## FePTe3, two-dimensional crystal
PBE results
ionization energy: 4.72 eV

## wurtzite ZnS (10-10), 13.3 Å film
PBE0@PBE results
ionization energy: 7.23 eV
experiment: ZnS (phase not stated): ionisation energy = 7.5 eV

## sphalerite-type CdSe (110), 6.6 Å film
r2SCAN results
ionization energy: 5.88 eV
experiment: CdSe (phase not stated): ionisation energy = 6.62 eV (single crystal, (110) face, 1x1 surface)

## Al3As2Sb (space group Imm2), (010) surface, 12.5 Å film
PBE results
ionization energy: 4.85 eV

## Sc3InN4 (space group P21/m), (010) surface, 6.5 Å film
SCAN results
ionization energy: 4.26 eV

## Ga3AlN3P (010) (space group Cm), 8.3 Å film
r2SCAN+rVV10 results
ionization energy: 5.27 eV

## Li2CaGeO4 (space group I-42m), (100) surface, 7.7 Å film
PBE results
ionization energy: 7.00 eV

## beta-Ge3N4 (0001) (space group P63/m), 7.7 Å film
PBE+D3 results
ionization energy: 5.96 eV

## Ga3TeSe2, two-dimensional crystal
LDA results
ionization energy: 5.67 eV

## ferroelectric LiNbO3 (11-20) (space group R3c), 10.3 Å film
PBE results
ionization energy: 7.04 eV

## Li2ClI (space group R-3m), (11-20) surface, 8.0 Å film
PBE results
ionization energy: 6.02 eV

## InGaAlSb3 (space group Cm), (010) surface, 6.6 Å film
r2SCAN results
ionization energy: 4.89 eV

## GaAl4P4As (010) (space group Cm), 5.9 Å film
HSE06@PBE results
ionization energy: 5.98 eV

## tetragonal AgGaS2 (110), 6.1 Å film
PBE0@PBE results
ionization energy: 7.16 eV

## GaAl2P3, (010)-oriented slab, about 12 Å thick ({110} on the underlying cubic axes)
RPBE+D3 results
ionization energy: 5.69 eV

## ScAlO3 (11-20) (space group R3c), 5.0 Å film
PBE results
ionization energy: 6.40 eV